Computed values

According to r2SCAN+rVV10, Nb2Br8Cl [P-1] has a net magnetization of 0.00 μB per atom.
At the DFT-r2SCAN level, ZnLa₅ [P4/mmm] shows a net magnetization of 0.00 μB per atom.
According to DFT-r2SCAN, GaIrRhV [I4̄m2] has a net magnetization of 0.12 μB per atom.
According to DFT-r2SCAN, NiFeGe [P2₁/m] has a net magnetization of 0.90 μB per atom.
According to DFT-r2SCAN, Fe₄Sr₂CP₃ [Amm2] has a net magnetization of 0.00 μB per atom.
At the r2SCAN+U level, VInLiCl₆ [P3̄1c] shows a net magnetization of 0.00 μB per atom.
According to DFT-r2SCAN, WAmSrNaO₆ [Cm] has a net magnetization of 0.60 μB per atom.
According to DFT-r2SCAN, La5Fe2Cu [I4/mcm] has a net magnetization of 0.00 μB per atom.
According to r2SCAN+U+rVV10, Cu(NH₃)₂CO₃ [P2₁/c] has a net magnetization of 0.00 μB per atom.
At the DFT-r2SCAN level, In₂Ni₄GdLa [Pmm2] shows a net magnetization of 0.89 μB per atom.
At the DFT-r2SCAN level, Ir₂MgO₆ [P321] shows a net magnetization of 0.00 μB per atom.
According to r2SCAN+U, FeCdCaF₆ [P4₂nm] has a net magnetization of 0.44 μB per atom.
According to DFT-r2SCAN, pyrochlore ytterbium ruthenate has a net magnetization of 0.00 μB per atom.
According to DFT-r2SCAN, LuEuS₂ [R3̄m] has a net magnetization of 0.00 μB per atom.
According to DFT-r2SCAN, CaNi8In3 [R3m] has a net magnetization of 0.00 μB per atom.
At the DFT-r2SCAN level, MgNaRb₂F₆ [Fm3̄m] shows a net magnetization of 0.10 μB per atom.
At the r2SCAN+rVV10 level, LiBa2UTe5 [Cmc21] shows a net magnetization of 0.00 μB per atom.
According to r2SCAN+rVV10, RbOsBr6 [R-3m] has a net magnetization of 0.00 μB per atom.
According to r2SCAN+U, MnAgF₅ [P1̄] has a net magnetization of 0.43 μB per atom.
According to r2SCAN+U, KNaPuCl6 [P-31c] has a net magnetization of 0.44 μB per atom.
At the r2SCAN+rVV10 level, USbS₄ [P2/m] shows a net magnetization of 0.00 μB per atom.
At the DFT-r2SCAN level, PdSr₂Ba₄ [C2/m] shows a net magnetization of 0.00 μB per atom.
At the DFT-r2SCAN level, Ga₃Mn₄Ti₂C₃ [C2/c] shows a net magnetization of 0.85 μB per atom.
At the DFT-r2SCAN level, BiTi₇ [I4/mmm] shows a net magnetization of 0.00 μB per atom.